- 3C-SiC in F-43m, B on C's site next to interstitial H, 3C polytype, charge +1, spin 1/2, about C2v symmetry, nucleus: Si with 1 H at 1.72 Å, 3 C at 1.84 to 1.89 Å and 1 B at 2.03 Å, 2.03 Å from the atom with the most spin, mean of 2 alike: DFT-HSE06 (remark: probably depends on the cell's size; the isotropic part lacks core polarization) smallest-magnitude principal value of the ²⁹Si hyperfine tensor 12.9 MHz, intermediate-magnitude principal value of the ²⁹Si hyperfine tensor 13.7 MHz, largest-magnitude principal value of the ²⁹Si hyperfine tensor 14.4 MHz